Simulation summary

Formula	Symmetry	System	Theory	Result	lab value
InB3N2P2	Pm	-	r²SCAN	volume 16 Å³ per atom	-
NbCo2Si	#225	-	PBEsol+SOC	near-Fermi-level density of states (DOS, window half-width ≈ 0.2 eV) 1.145 states/eV per atom; largest on-site spin moment 0.806 μ_B; maximum absolute local orbital moment 0.041 μ_B	-
FeTe	P63/mmc	-	r²SCAN	near-Fermi-level density of states (DOS, window half-width ≈ 0.2 eV) 0.870 states/eV per atom; Fermi velocity averaged over the Fermi surface 3.212 10⁵ m/s; near-EF spin polarization -40.95 %; largest on-site spin moment 2.882 μ_B	FeTe (P4/nmm): ordered moment 2.3 μB (for Fe, approximate)
AgAu2Pb	Cmc21	-2.25% biaxial strain in the (100) plane, other dimensions held	r²SCAN	calculated energy gap 0.0 eV	-
InSe	-	ultrathin sheet	vdW-DF-C09	electron effective mass 0.18 mₑ	-
SnZnSe2	#186	-	MVS	calculated energy gap 0.9 eV	-
Ti3ReSe8	#164	-	r²SCAN+rVV10	net spin moment 0.1 μB/atom	-
ZrScP4	P6/mmm	-	PBEsol	frequency of the lowest Γ-point optical mode (negative values denote imaginary frequencies) 64.92 cm^-1	-